Simulation summary

hexagonal tantalum diboride (TaB2) [P6/mmm] was studied in r²SCAN, where its ⟨q_Bader⟩ (Ta) equals 1.53 e and its ⟨q_Bader⟩ (B) equals -0.76 e.

Within r2SCAN+rVV10, polar orthorhombic (Pca21) ZrO2 with Mg on 3.12% of the cation sites and Ta on 6.25% of the cation sites (stress-free, one quasi-random Zr29Ta2MgO64 cell) is found to have a mean Bader net atomic charge on tantalum of 3.04 e, a mean Bader net atomic charge on zirconium of 2.69 e, a mean Bader net atomic charge on magnesium of 1.78 e and a mean Bader net atomic charge on oxygen of -1.34 e.